Simulation summary

| compound | symmetry | case | theory | remark | result |
|---|---|---|---|---|---|
| free pair of neutral helium and nitrogen atoms | - | lowest electronic state found, relative to the separate atoms | scalar-relativistic ωB97M-V | not checked against measurements | interatomic potential at 1.2 Å 3.359 eV; interatomic potential at 1.3 Å 3.136 eV; interatomic potential at 1.4 Å 2.354 eV; interatomic potential at 1.5 Å 1.661 eV; interatomic potential at 1.6 Å 1.163 eV; interatomic potential at 1.8 Å 0.557 eV |
| gas-phase reaction CHCCCH → CHCCC + H | - | - | a collision-limit estimate on ωB97M(2)//PBE0-D3(BJ) with Lindemann falloff | not checked against measurements | log10 of the upper-bound rate coefficient in s⁻¹ (300 °C, 100 Pa N2 buffer gas) -33.4 |
| O replacing one Se atom in an isolated Janus WSSe monolayer of 2H type | - | - | rev-vdW-DF2 | not checked against measurements | uncharged-defect formation energy (μ from O2 gas and solid Se) -2.10 eV |
| 3C-CSi | - | substitutional iron on the carbon site | r²SCAN | - | closest iron–silicon distance, charge state 0 2.05 Å; displacement of Fe from the lattice site in charge state 0 1.20 Å |
| one Au atom on free-standing 1L 1H-MoS2 with a 21.8°-misoriented 5-7 tilt boundary with Mo-Mo bonds | - | where it lands, in a periodic sheet of 120 atoms | HSE06+rVV10 on r2SCAN+rVV10 geometries | the cell has a second, opposite boundary | highest occupied eigenvalue aligned to the electrostatic vacuum potential on the atom's side -5.66 eV; lowest unoccupied eigenvalue aligned to the electrostatic vacuum potential on the atom's side -5.04 eV |
| gas-phase reaction AlHBr2 → AlHBr + Br | - | - | ωB97M-V//PBE0-D3(BJ) | not checked against measurements | enthalpy of bond dissociation at 298 K 418.4 kJ mol⁻¹; reaction free energy at 298 K and 1 bar 378 kJ mol⁻¹; reaction free energy at 500 K and 1 bar 351 kJ mol⁻¹; reaction free energy at 700 K and 1 bar 324 kJ mol⁻¹ |
| beta-Si3N4 | P63/m | B on Si's site next to interstitial H, in its lowest form at each charge | HSE06 | it may have changed its form; not checked against measurements | strain-induced shift in formation energy under -2% in-plane biaxial strain on (001), charge state q = 0 -156 meV; strain-induced shift in formation energy under +2% in-plane biaxial strain on (001), charge state q = 0 -210 meV |
| α-quartz SiO2 | P3221 | Al on Si's site next to interstitial H, charge 0 | r²SCAN | such values missed their lab check | initial-state ΔE_B(Si 2p), defective minus perfect crystal, for a single atom 3.9 Å from the defect centre (lower signed value of 2 site types there) 0.20 eV; initial-state Si 2p core-level shift (CLS, binding-energy scale) from pristine bulk for one atom in the shell 3.9 Å from the defect center, higher in value of the shell's 2 site classes 0.28 eV |
| Al2MgO4 spinel | - | substitutional carbon on the magnesium site, with the pure elements as reservoirs | rev-vdW-DF2 with HSE06 band edges | not checked against measurements | formation energy (E_F = E_g/2) 7.51 eV; equilibrium charge state for a mid-gap Fermi level 2 e |
| cyclo[C(CH2CH3)CH2CH2CH2CH2CH] adsorbed on Ru(10-11) | - | - | rev-vdW-DF2 | - | nearest-neighbour H_ads–Ru_surf distance 1.87 Å; nearest-neighbour C_ads–Ru_surf distance 2.15 Å; maximum C-C bond length within the adsorbate 1.54 Å; maximum C–H bond distance in the adsorbate 1.17 Å |
| OH-terminated amorphous HfO2 (6.7 OH nm⁻²) | - | reaction O-[C4H12NSi]* + Hf(OtBu)4 → O-Hf(OtBu)3* + [C4H12NSi]OtBu (Hf(OtBu)4 = tetrakis(tert-butoxo)hafnium) at a full inhibitor layer of bis(dimethylamino)dimethylsilane (bound by SiMe2(NMe2)2 + H* → SiC4H12N* + C2H7N; 1.7 per nm²), less one molecule per cell,, 1.19 nm² cell, gas at 10 Pa | transition-state theory on optB88-vdW//r2SCAN+rVV10 | not checked against measurements; crowded by its periodic images; from a constrained structure, not a true saddle; one patch of a glass that a learned potential made; with estimated vibrations | log10(net TOF / s⁻¹) at 150 °C, without competing reactions -7.0; log10(net TOF / s⁻¹) at 250 °C, without competing reactions -4.2; log10(net TOF / s⁻¹) at 350 °C, without competing reactions -4.6 |
| gas-phase dissociative electron attachment e⁻ + ZnEtBr → ZnBr⁻ + C2H5 | - | - | PBE0-D3(BJ)//ωB97X-D3(BJ) | not checked against measurements | thermochemical onset at 0 K 0.62 eV |
| gas-phase dissociative ionization e⁻ + nPrNH2 → nPr + NH2⁺ + 2 e⁻ | - | parent molecule: propylamine | ωB97M-V//ωB97X-D3(BJ) | - | thermochemical onset at 0 K 14.71 eV |
| 2×1-reconstructed (100) face of germanium with one hydrogen atom chemisorbed on every dimer atom | - | band of the umbrella of CH3 bonded to C (mixed with the wag of CH2 bonded to C and N; 3 modes per cell) at the reacting site after the step Ge-H* + Hf(NEtMe)4 → Ge-Hf(NEtMe)3* + HNEtMe, 1.3 nm² cell | r2SCAN+rVV10 | the product may have lower forms | intensity-weighted band center in the harmonic approximation 1395 cm⁻¹ |
| process e⁻ + SiCl(OH)2 → SiCl(OH)⁻ + OH (DEA, gas phase) | - | - | r2SCAN-D4//ωB97X-D3(BJ) | not checked against measurements | thermochemical onset at 0 K 3.05 eV |
| La-for-Si substitution in the W(110)/a-SiO2/W(110) stack (excess O: 1.8 nm⁻²) | - | 9.5 Å from the electrode's outer plane at interface 1, in the amorphous SiO2, at a site bonded to 4 O, 8.8×10¹³ per cm² | r²SCAN | one site in one model | charge state at the electrode Fermi level -1 e; Bader charge transfer from defect to electrode, in electrons gained by the electrode -0.39; Bader partial charge of La 2.20 e; shortest bond length of the La atom, to O 2.22 Å |